Simulation summary

DFT-HSE06 gives a substitutional calcium impurity at the gallium site paired with a substitutional indium impurity at the gallium site in wurtzite gallium(III) nitride in No. 186 (charge 0, spin 1/2, about C1 symmetry, nucleus: Ga with 4 N at 1.93 to 1.95 Å, 4.66 Å from the atom with the most spin) an e²qQ/h for ⁶⁹Ga of -5.50 MHz, a quadrupolar asymmetry parameter ηQ of 0.78, a net spin within the atom's Voronoi cell of 0.004 electrons, a p contribution to the site's PAW-sphere spin magnetisation of 0.004 electrons and an atomic d spin population ρd (PAW sphere) of 0.002 electrons.